DFT results

Compound; Case; Functional; Remark; Lowest-formation-energy charge state across the whole amorphous InGaZnO4 band gap [e]
V_O with added F near the a-SiO2/a-InGaZnO4 interface; depth in a-InGaZnO4 = 0.7 Å, relative to interface 2; HISS; "one site in one model; shallow levels aren't counted"; 1